NbWSe₂Te₂ (space group P6̄m2, #187)
functional: LDA
remark: doubtful
density of states within about 0.4 eV of the Fermi level: 0.510 states/eV per atom

alpha-titanous chloride, Sn at the Ti position, with 25% tin
functional: rev-vdW-DF2
density of states within about 0.4 eV of the Fermi level: 0.697 states/eV per atom
spin polarisation near the Fermi level: 58.75 %
net spin moment of the cell: 1.999 μB
largest spin moment on one atom: 0.881 μB

Si2GeC (space group P-4m2)
functional: PBE
density of states within about 0.4 eV of the Fermi level: 0.173 states/eV per atom

CoRu (space group P4/mmm, #123)
functional: PBE
density of states within about 0.4 eV of the Fermi level: 1.434 states/eV per atom
spin polarisation near the Fermi level: -2.36 %
largest spin moment on one atom: 0.771 μB
Drude plasma energy (mean over directions): 7.811 eV
Drude plasma energy (in the basal plane): 7.949 eV
Drude plasma energy (along c): 7.528 eV

Ti₂Mo₂C₃Si (space group P6₃/mmc, #194), Hf at the Mo position, with 25% hafnium
functional: r2SCAN
density of states within about 0.4 eV of the Fermi level: 0.367 states/eV per atom

SrCu₂Ga (space group R3̄m, #166), Cd at the Ga position, with 25% cadmium
functional: r2SCAN+rVV10
density of states within about 0.4 eV of the Fermi level: 0.443 states/eV per atom

Mn₃Ni₃AsP₂ (space group P6̄, #174), Cu at the Ni position, sublattice concentration 1/9
functional: PBE
remark: not the ground state
density of states within about 0.4 eV of the Fermi level: 0.697 states/eV per atom
spin polarisation near the Fermi level: -35.77 %
net spin moment of the cell: 21.52 μB
largest spin moment on one atom: 2.484 μB

Fe₃PtNi₈ (space group Pmmm, #47), Co at the Ni position (site 1 of 5), with 12.5% cobalt
functional: PBEsol
density of states within about 0.4 eV of the Fermi level: 0.837 states/eV per atom
spin polarisation near the Fermi level: -50.23 %
net spin moment of the cell: 14.67 μB
largest spin moment on one atom: 2.863 μB

Hf₇TiC₄N₄ (space group Pmm2, #25), Zr at the Hf position (site 5 of 5), sublattice concentration 1/14
functional: TPSS
density of states within about 0.4 eV of the Fermi level: 0.194 states/eV per atom

Ti₃W₃C₅ (space group Cm, #8)
functional: r2SCAN+SOC
density of states within about 0.4 eV of the Fermi level: 0.344 states/eV per atom

Ge₅S₇Se₃ (space group P3m1, #156), Cl at the S position (site 6 of 7), with 3.57% chlorine
functional: r2SCAN
density of states within about 0.4 eV of the Fermi level: 0.162 states/eV per atom

NbWS4 (space group P-6m2), N substituting for S (next to 3 W), 1 in 16
functional: r2SCAN+rVV10
density of states within about 0.4 eV of the Fermi level: 0.389 states/eV per atom

Ti₃V₂Si₃ (space group P6₃/mcm, #193), Mo at the vanadium position, sublattice concentration 1/8
functional: MS2
density of states within about 0.4 eV of the Fermi level: 0.612 states/eV per atom

trinickel tetrasulfide (Ni₃S₄) (space group I4₁/amd, #141), Ga at the Ni position (6-fold site), sublattice concentration 1/12
functional: revPBE
density of states within about 0.4 eV of the Fermi level: 0.558 states/eV per atom

SrMgInAg (space group I4/mmm, #139)
functional: AM05
density of states within about 0.4 eV of the Fermi level: 0.483 states/eV per atom

NbWS2Se2 (space group P3m1), Fe substituting for W, 1 in 4
functional: PBE+D3(BJ)
density of states within about 0.4 eV of the Fermi level: 0.503 states/eV per atom
spin polarisation near the Fermi level: 18.76 %
net spin moment of the cell: 1.334 μB
largest spin moment on one atom: 1.532 μB